{"compound": "BeHgS2", "space_group": "Pmn21, #31", "system": "(100) surface plane, 7.4 Å film", "method": "HSE06", "mean distance to the nearest neighbour [Å]": 2.163, "distance between the film's outermost nuclei [Å]": 6.258, "shortest distance between two atoms [Å]": 2.028}
{"compound": "BeHg4Te5", "space_group": "Cm", "system": "(010) surface, 8.9 Å film", "method": "HSE06", "mean distance to the nearest neighbour [Å]": 2.633, "distance between the film's outermost nuclei [Å]": 7.435, "shortest distance between two atoms [Å]": 2.385}